{"formula": "TiRh2Pt5BeSi", "sg": "I4mm", "case": "(105) surface", "xc": "r²SCAN", "surface energy σ [J m-2]": 2.35}
{"formula": "TiAuGa", "sg": "R3m", "xc": "r²SCAN", "mean atomic volume [A^3/atom]": 18.5}
{"formula": "GaAlSi2As2", "sg": "P3m1", "xc": "an optimally tuned hybrid (PBE-based, with a spin-orbit correction)", "theoretical smallest vertical gap minus fundamental gap at the optimally tuned hybrid level [eV]": 0.35}
{"formula": "HfZrTa4Nb4", "sg": "P4/m", "xc": "r²SCAN", "mean atomic volume [A^3/atom]": 18.9}
{"formula": "Li₃Zr₄Ni₄In₃Sn", "sg": "R3m", "case": "temperature: 300, bands: hse06, carriers: electrons, doping: 19", "xc": "AMSET without the carriers' screening of phonons (r²SCAN's bands fitted to HSE06's, with spin-orbit coupling)", "electron mobility at 300 K (AMSET) [cm² V⁻¹ s⁻¹]": 101, "electron drift mobility along the second-best axis at T = 300 K from AMSET [cm² V⁻¹ s⁻¹]": 102, "POP share of the total electron scattering rate at 300 K (pure crystal) [%]": 98, "electron POP scattering rate at 300 K (undoped crystal) [per ps]": 20.3, "electron drift mobility μ computed using AMSET at a carrier density of 10¹⁹ cm⁻³ and 300 K [cm² V⁻¹ s⁻¹]": 71, "electrical conductivity σ calculated with AMSET for 10¹⁹ cm⁻³ electron doping at 300 K [S/cm]": 113}
{"formula": "SrAc2H4S2", "sg": "I4/mmm", "xc": "G₀W₀@r²SCAN", "G0W0 onset of fast impact ionisation for electrons [eV]": 7.7, "theoretical G₀W₀ bandgap Eg entering the impact ionisation rates [eV]": 2.90, "G0W0 onset energy for rapid impact ionization by hot holes [eV]": 11.0, "G0W0 quasiparticle lifetime of electrons 15 eV above the conduction band minimum [fs]": 0.65}
{"formula": "CaAg4Au", "sg": "F-43m", "xc": "r²SCAN", "mean atomic volume [A^3/atom]": 19.7}
{"formula": "NaLuO2", "sg": "R-3m", "xc": "r²SCAN", "high-frequency dielectric constant ε∞ (r2SCAN)": 3.42}
{"formula": "(NOF₂)(BF₄)", "sg": "C2", "xc": "r²SCAN+rVV10", "bulk modulus B [GPa]": 19}
{"formula": "LuB₃O₆", "sg": "R3c", "xc": "HSE06", "theoretical minimum direct energy gap [eV]": 6.90}
{"formula": "SiB₄O₈", "sg": "P4₃22", "xc": "r²SCAN", "total magnetic moment per atom [μ_B/atom]": 0.00}
{"formula": "Zr₁₃Re₂", "sg": "I4/m", "xc": "r²SCAN", "median-to-maximum ratio of the plasma frequencies along the three principal axes": 1, "solar absorptance of a flat surface [%]": 39, "visible light transmittance of a film 10 nm thick [%]": 24, "Q_LSP (−ε′/ε″) at 633 nm": 0.05, "optical reflectivity at a wavelength of 633 nm [%]": 54, "633 nm reflectivity contrast between light polarizations [points]": 2}